First-principles data

* diamond cubic Si, carbon–carbon complex (C_Si–C_i), charge 0, D2d symmetry, local vibrational mode: the 2nd highest of 3, 2-fold degenerate: r2SCAN (remark: the ground state's spin is unsure) harmonic vibrational wavenumber 749 1/cm, harmonic wavenumber for a supercell of 64 lattice sites with single-k-point sampling 751 1/cm, harmonic wavenumber for ¹²C → ¹³C isotopic substitution at both C sites of the defect 725 1/cm
* amorphous SiO2 with 4.1 OH per nm², band of the Si-O stretch of OH bonded to Si (mixed with the motion of the slab's own bonds; 4 modes per cell) at the reacting site before the step O-H* + SiMe2(NMe2)2 → O-SiMe(NMe2)2* + CH4, 1.5 nm² cell: rev-vdW-DF2 (remark: one small patch, and a learned potential made the glass) average bond length for the stretching mode 1.633 angstrom
* low-density amorphous InGaZnO4 (5.53 g/cm³), O vacancy (charge +1; the missing O was bonded to 1 Ga and 2 Zn; nearest metals Ga at 1.6 Å, Zn at 1.9 Å, Ga at 3.0 Å, Zn at 3.2 Å and Ga at 3.7 Å): HSE06 on r²SCAN geometries (remark: not checked against measurements; a learned potential made the glass; this form is never the stable one in HSE06) overall ESR hyperfine broadening from In, Ga and H nuclei (standard deviation σ) 54.4 mT, standard deviation of the full EPR spectrum due to In, Ga and H hyperfine splittings excluding the largest-contributing nucleus 4.2 mT, spin delocalization (participation ratio, fraction of the ~170-atom cell) 0.036
* amorphous phase of In-Ga-Zn-O with 2:2:1 cation stoichiometry, O atom (bonded to 1 In, 1 Ga and 1 Zn; to 1 In, 1 Ga and 2 Zn without the defect; 3.66 Å from the defect) at interstitial H (charge -1; as a hydroxyl; nearest metals Zn at 2.3 Å, Zn at 2.4 Å, Ga at 2.7 Å, Zn at 2.7 Å and Ga at 2.7 Å): r2SCAN (remark: such values missed their lab check; a learned potential made the glass; the structure isn't a minimum in HSE06; metals trap two of the electrons, and in HSE06 such forms are almost never as stable as charge +1) ¹⁷O C_Q 5.94 MHz, quadrupolar asymmetry parameter η_Q 0.18